Calculated properties

Task: estimate the r²SCAN + a Boltzmann size-effect model result for D022 Al3V ((111) top surface, current along [1-10], single crystal with fully diffuse surfaces, D022 structure) (remark: not checked against measurements; its bulk resistivity comes from a calculation that missed its lab check).
Answer: 295 K resistivity of a square nanowire, 5 nm × 5 nm cross-section 272 uOhm cm, 295 K resistivity of a square nanowire, 10 nm × 10 nm cross-section 163 uOhm cm and 295 K resistivity of a square nanowire, 20 nm × 20 nm cross-section 104 uOhm cm

Q: What does PBE0-D3(BJ)//ωB97X-D3(BJ) give for the gas-phase ion-pair formation e⁻ + PHMe2 → PMe2⁺ + H⁻ + e⁻ (remark: not checked against measurements)?
A: The thermodynamic energy threshold E_thr at 0 K is 10.62 eV.

Task: estimate the RPBE-D3//r²SCAN+rVV10 result for atomic H on GaN(0001) with three NH2 and one NH3 per four top Ga atoms (coverage 0.95 per nm²) (remark: not checked against measurements; a self-trapped state could be lower; the gap nearly closes, so it's sensitive to the cell and method; the slab has an unscreened polarization field).
Answer: adsorption energy, negative when adsorption is favourable -1.29 eV and E(adsorbate/surface) − E(surface) − ½E(H2) 1.00 eV

Q: What does DFT (r2SCAN) give for an O atom (bonded to 3 In; 3.85 Å from the defect) at interstitial H (charge -1; as a hydroxyl; nearest metals Ga at 2.5 Å, In at 2.6 Å, Ga at 2.8 Å, In at 3.2 Å and In at 3.3 Å) in amorphous In-Ga-O with In:Ga = 1:1 (remark: not checked against measurements; a learned potential made the glass; metals trap two of the electrons, and in HSE06 such forms are almost never as stable as charge +1; without the cell's charged background, about 0.2 eV higher per unit of positive charge; with the core hole its sign may differ)?
A: The initial-state chemical shift of the O 1s binding energy from its mean in the defect-free film is -0.24 eV and the initial-state oxygen 1s core-electron binding energy minus that of the same atom without the defect is -0.09 eV.

Task: estimate the HSE06 on r²SCAN geometries result for an O atom (bonded to 3 In and 1 Zn; 3.88 Å from the defect) at an O vacancy (charge 0; the missing O was bonded to 1 In, 1 Ga and 1 Zn; nearest metals Ga at 1.6 Å, Zn at 1.8 Å, In at 2.0 Å, Zn at 3.4 Å and Ga at 3.5 Å) in amorphous phase of In-Ga-Zn-O with 1:2:1 cation stoichiometry (remark: such values missed their lab check; a learned potential made the glass).
Answer: ¹⁷O quadrupolar coupling constant C_Q -2.66 MHz

Q: What does PBE0-D3(BJ)//ωB97X-D3(BJ) give for O2CH⁻ formation from gaseous Cu(O2CH)2 by electron-induced ion-pair dissociation, leaving Cu(O2CH)⁺ (remark: not checked against measurements)?
A: The thermodynamic energy threshold E_thr at 0 K is 9.02 eV.

Q: What does DFT-LDA give for 3-layer MoS2 with AbA BcB AbA stacking (sites lettered from the bottom, anions in capitals, doped by two symmetric gates, carriers at 300 K, atoms held fixed) (remark: not checked against measurements)?
A: The proportion of carriers residing in layer 1 from the bottom for a total sheet hole density of 3×10¹³ cm⁻² is 0.21, the proportion of carriers residing in layer 2 from the bottom for a total sheet hole density of 3×10¹³ cm⁻² is 0.57, the proportion of carriers residing in layer 3 from the bottom for a total sheet hole density of 3×10¹³ cm⁻² is 0.21, the proportion of carriers residing in layer 1 from the bottom for a total sheet hole density of 1×10¹³ cm⁻² is 0.20, the proportion of carriers residing in layer 2 from the bottom for a total sheet hole density of 1×10¹³ cm⁻² is 0.60 and the proportion of carriers residing in layer 3 from the bottom for a total sheet hole density of 1×10¹³ cm⁻² is 0.20.

Q: What does DFT (PBEsol) give for a surface Al vacancy on Al/Ru-terminated Ru2Al3(112) (Os2Al3 structure) (ideal cut, lowest-energy termination) (remark: the same calculation in r2SCAN missed its lab check on pure metals' adatoms; this ideal face wouldn't be stable in equilibrium; uses lower magnetic states in which it wasn't relaxed)?
A: The migration barrier parallel to [-110] is 0.96 eV, the Q∥ (E_f + Em) for diffusion parallel to [-110], stoichiometric crystal at 300 °C is 2.12 eV, the Em along [-110] (from the lowest metastable state on the path) is 0.35 eV, the Em (⊥ [-110]) is 1.99 eV and the activation energy for diffusion perpendicular to [-110] (formation + migration), stoichiometric crystal at 300 °C is 3.14 eV.